β-Si3N4(0001) with 6.0 NH2 and 6.0 NH per nm², after replacing 0.7 NH2 per nm² by Cl, 1.50 nm² cell by r²SCAN+rVV10 (remark: from a provisional projection) -> mean ICOHP per Cl-Si bond, added Cl with 1 Si neighbors -6.88 eV, average covalent bond order ICOBI between Cl and Si for newly added Cl bonded to 1 Si 0.78
α-cristobalite SiO2(101) with 4.9 Q3 silanols per nm² before adsorption, after taking up 0.6 HCl per nm², surface area of 1.63 nm² per cell by r²SCAN+rVV10 (remark: from a provisional projection) -> mean ICOHP per Cl-Si bond, added Cl with 1 Si neighbors -8.01 eV, average covalent bond order ICOBI between Cl and Si for newly added Cl bonded to 1 Si 0.88
Si(100)-p(2×2) + 6.8 Cl/nm², adsorbed on the bare buckled-dimer surface, surface area of 1.18 nm² per cell by r²SCAN+rVV10 (remark: from a provisional projection) -> mean ICOHP per Cl-Si bond, added Cl with 1 Si neighbors -7.25 eV, average covalent bond order ICOBI between Cl and Si for newly added Cl bonded to 1 Si 0.91
4H-SiC(0001), with one OH on each top Si atom, after replacing 3.1 OH per nm² by Cl, 0.98 nm² cell by r²SCAN+rVV10 (remark: from a provisional projection; on the hexagonally stacked one of this polytype's two terraces; the starting surface has a lower form) -> mean ICOHP per Cl-Si bond, added Cl with 1 Si neighbors -7.24 eV, average covalent bond order ICOBI between Cl and Si for newly added Cl bonded to 1 Si 0.85